Simulation summary

Task: estimate the r²SCAN on r²SCAN+rVV10 geometries result for one Ne atom in organosilicate glass (SiCOH) with one methyl group to each Si (modelled as Si22C22O33H66) (remark: not checked against measurements; the glass is a bond-switching model).
Answer: solution energy at the most stable site (relative to the free gas, negative if bound, median of 5 cells) -0.05 eV

Task: estimate the r²SCAN result for a substrate-free layer, 3.13 nm thick, parallel to the (001) plane of MoSi2 (space group I4/mmm, No. 139) (24 atomic layers, both faces Si-terminated and cut 1.29 Å above the next Mo layer, 300 K, current along [110]) (remark: not checked against measurements).
Answer: ballistic electrical conductance per unit width with a rigid -0.2 eV shift of the Fermi level 7.38 G₀/nm, ballistic electrical conductance per unit width with a rigid -0.1 eV shift of the Fermi level 6.38 G₀/nm, ballistic electrical conductance per unit width with a rigid +0.1 eV shift of the Fermi level 7.49 G₀/nm and ballistic electrical conductance per unit width with a rigid +0.2 eV shift of the Fermi level 7.94 G₀/nm

Q: What does rev-vdW-DF2 give for an ordered monolayer of the thiol C12H10S (R-SH → RS* + ½ H2, R = biphenyl-4-yl) on bare TiN(100) surface (4.48 molecules per nm², 2 per cell) (remark: this kind of calculation missed its lab check)?
A: The height of the monolayer's topmost atom above that of the uncoated surface, excluding hydrogen atoms is 9.7 angstrom.

Task: estimate the rev-vdW-DF2 on r²SCAN+rVV10 geometries result for one V atom on suspended single-layer 1H-WS2 containing one W vacancy (remark: the same calculation in r2SCAN+rVV10 missed its lab check).
Answer: maximum binding energy over all sites, relative to the free atom (positive = bound) 12.08 eV, transition-state energy for penetration relative to the free atom -5.86 eV, energy at the global minimum site vs. adatom on the pristine sheet -9.88 eV and E_TS for penetration vs. adatom on the pristine sheet -3.65 eV

Q: What does r²SCAN on HSE06 geometries give for the Sb_Si defect in β-Si3N4 (charge 0, spin 1/2, about Cs symmetry, nucleus: N with 3 Si at 1.71 to 1.74 Å, 4.54 Å from the atom with the most spin, mean of 2 alike) (remark: this charge is never the stable one)?
A: The ¹⁴N nuclear quadrupole coupling constant is -2.01 MHz and the net spin within the atom's Voronoi cell is 0.010 electrons.

Q: What does PBE0-D3(BJ)//ωB97X-D3(BJ) give for gaseous NiF(OH)⁺ (quartet, cation of: fluoro(hydroxo)nickel) (remark: the doublet is spin-contaminated, so the true gap may differ much)?
A: The electronic energy of the doublet relative to the quartet is 0.36 eV.

Q: What does rev-vdW-DF2//r²SCAN+rVV10 give for the reaction HF(g) → HF(surface, split or whole) on Si0.5Ge0.5(100)-(2×1) with one H per dimer atom, after adsorption of 4.9 HF per nm² (1.23 nm² cell) (remark: r2SCAN+rVV10 missed its lab check on metals; a rebuilt layer, which a real surface needn't reach; one random arrangement of the alloy)?
A: The mean energy of reaction for building up this coverage from zero is -1.13 eV and the interval-averaged reaction energy (coverage from 3.3/nm² to the current coverage) is -1.03 eV.

Q: What does rev-vdW-DF2 give for the reaction AlH2(CH2CHCH2)* → AlH(CH2CHCH2)* + H* on Al/Ir-terminated IrAl(110)?
A: The Al–H distance in the transition state, breaking bond is 2.81 angstrom, the abs(ν_imag) at the TS, rigid slab is 408 1/cm, the transition-state net Bader charge of the adsorbate is 0.90 e and the zero-point energy correction to the forward activation energy is -0.06 eV.

Task: estimate the HSE06-D3(BJ)//r²SCAN+rVV10 result for the reaction O-[C3H9Si]* + MoO2Cl2 → O-MoO2Cl* + [C3H9Si]Cl at a full inhibitor layer of (dimethylamino)trimethylsilane (bound by SiMe3(NMe2) + H* → SiC3H9* + C2H7N; 3.0 per nm²), less one molecule per cell, on hydroxylated monoclinic ZrO2(-111), with 4.5 bridging OH per nm² (1.33 nm² cell) (remark: not checked against measurements).
Answer: TS energy relative to separated reactants -0.64 eV, surface reaction barrier starting from the adsorbed state 1.62 eV, E(adsorbed products) − E(separated reactants) -2.20 eV and ΔE, separated reactants → separated products -1.13 eV

Q: What does r²SCAN give for NiAl (CsCl prototype), Σ3 (111)[1-10] symmetric tilt grain boundary, S on Al site (substituting for Al 1.8 Å from the boundary plane, one solute atom per 0.57 nm²) (remark: not checked against measurements)?
A: The energy change on moving the solute from a substitutional site in bulk NiAl to the segregation site is -0.96 eV.

Task: estimate the r²SCAN result for the Co_B defect in c-BN.
Answer: distance between Co and its nearest neighbor N in the 0 charge state 1.76 angstrom, off-centre displacement of the Co atom at charge 0 0.01 angstrom, distance between Co and its nearest neighbor N in the -1 charge state 1.81 angstrom and off-centre displacement of the Co atom at charge -1 0.00 angstrom

Q: What does ωB97M-V//r²SCAN+rVV10 give for the etch step (*O)2(*S)SiF + HF(g) + HF(g) → (*O)(*S)SiF2 + *OH + HF(g) (HF breaking the Si-O back bond, with a second HF as the proton's relay; S in place of one of the site's O neighbours) on OH-terminated α-cristobalite SiO2(101) (4.9 single silanols/nm²) (1.63 nm² cell) (remark: not checked against measurements; a better way to the gas may need less)?
A: The E_des(product) is 0.56 eV.

Task: estimate the harmonic transition-state theory on rev-vdW-DF2 result for the reaction Ru(chd)(CO)3* → Ru(cyclo[CH2CHCHCHCHCH])(CO)3* + H* on Al-terminated RuAl(100) (chd: 1,3-cyclohexadiene) (remark: this method missed its lab check on barriers; the barrier may be too low, as DFT didn't follow the whole path).
Answer: log10 k_b (s⁻¹ per site, unit coverages) at 300 °C 3.0 and log10 γ at 300 °C, γ = reaction probability per gas-surface collision -0.1

Task: estimate the PBE0-D3(BJ)//ωB97X-D3(BJ) result for the gas-phase dissociative electron attachment e⁻ + AlMe2(Me-amd) → AlMe(Me-amd) + CH3⁻ (Me-amd: N,N'-dimethylacetamidinato) (remark: not checked against measurements).
Answer: 0 K thermochemical limit for the reaction 3.57 eV

Task: estimate the r²SCAN result for H_i migration in TiSi2 (space group Cmcm, No. 63) (at the highest saddle for diffusion in three dimensions, H next to 2 Si).
Answer: ħω of H (softer of two modes perpendicular to the path, fixed host) 55 meV and higher H vibrational frequency ħω normal to the jump path in a rigid host lattice 271 meV

Task: estimate the r²SCAN on HSE06 geometries result for Ga on Ti's site in rutile TiO2 (space group P42/mnm) (charge +1, spin 1, about Cs symmetry, nucleus: Ti with 6 O at 1.83 to 2.13 Å, 2.12 Å from the atom with the most spin) (remark: in a test radical the isotropic part was over 25% off the all-electron value).
Answer: A_iso(⁴⁷Ti) 4.32 MHz and titanium-47 axial hyperfine parameter b, defined by A∥ = a + 2b -0.06 MHz

Task: estimate the CCSD(T)//ωB97X-D3(BJ) result for gaseous Ga(OH2) (name: aquagallium) (remark: not checked against measurements).
Answer: vertical ionization energy 5.21 eV, adiabatic IP 5.12 eV, adiabatic EA (anion relaxes to weakly associated fragments) 0.45 eV and vertical detachment energy of the anion (weakly bound fragments) 0.60 eV

Q: What does vdW-DF2 give for Br2 on a (2×2)-O overlayer at hcp hollows on Ru(0001), θ_O = 1/4 ML (coverage 0.99 per nm², reacted: split into 2 × Br (on Ru), 1 Br-Br bond opened)?
A: The shortest Br(adsorbate)-Ru(surface) bond length is 2.67 angstrom.

Q: What does RPBE + dilute-defect thermodynamics give for the V_Ni defect in Ni2Si (space group Pnma, No. 62) (the 4c Ni site whose nearest neighbor is Si at 2.29 Å) (remark: not checked against measurements)?
A: The effective E_f of the defect in stoichiometric material at low T is 0.83 eV.

Q: What does a mean-field microkinetic model on optB88-vdW//rev-vdW-DF2 (worse than guessing on published processes) give for thermal ALD of RuSi on Ru/Si-terminated CsCl-type RuSi(110) from Ru(tmm)(CO)3, then SiH3N(CH3)2 (doses: 10 Pa for 2 s then 100 Pa for 10 s, with 5 s purges, tmm: trimethylenemethane) (remark: this model missed its lab check; the model has no sink for the precursor's carbon, so any that stays limits growth; no growth of RuSi, with solid C favoured; that may be false, as this functional puts deposition too far uphill)?
A: The net growth per cycle (GPC) of Ru at 100 °C is 0.00 atoms/nm², the net growth per cycle (GPC) of Si at 100 °C is 0.00 atoms/nm², the net growth per cycle (GPC) of Ru at 200 °C is 0.00 atoms/nm², the net growth per cycle (GPC) of Si at 200 °C is 0.00 atoms/nm², the net growth per cycle (GPC) of Ru at 300 °C is 0.00 atoms/nm² and the net growth per cycle (GPC) of Si at 300 °C is 0.00 atoms/nm².

Q: What does HSE06 give for the C_N defect in ordered Sc0.125Al0.875N (space group Cm, No. 8) (an ordered alloy, on the 4b site with 3 Al + 1 Sc neighbours at a mean 1.91 Å) (remark: a further charge may be stable; not checked against measurements)?
A: The lower end of the stable charge-state range is -1 e.

Q: What does optB88-vdW//rev-vdW-DF2 give for cyclo[CCH2CH2CHCHCH2CH2CH]_ads → cyclo[CCH2CH2CCHCH2CH2CH]_ads + H_ads at the iridium (211) surface (remark: the same calculation in rev-vdW-DF2 missed its lab check)?
A: The activation energy (E_a) relative to the adsorbed reactant state is 0.30 eV.

Task: estimate the r²SCAN ΔSCF on HSE06 geometries result for an O atom (bonded to 3 Al at 1.77 to 1.86 Å; 3.3 Å from the defect's centre; 2.4 Å into the amorphous Al2O3 from the interface) at an O vacancy with added 2 H (charge +2; 0.9 Å into the amorphous InGa3Zn2O8 from the interface) in a stack of a-Al2O3-coated a-InGa3Zn2O8 (remark: atoms' shifts narrowly missed their lab check; one small model of the interface; includes a wider rearrangement of the stack).
Answer: O 1s chemical shift relative to the same atom in the absence of the defect 0.86 eV

Q: What does r²SCAN with semicore states give for an O atom (bonded to 2 Ga and 1 Zn at 1.89 to 1.91 Å) in amorphous Ga-Zn oxide (Ga:Zn = 5:1) (defect-free, quenched sample 1) (remark: such values missed their lab check; a learned potential made the glass)?
A: The C_Q (e²qQ/h) of ¹⁷O is 4.21 MHz.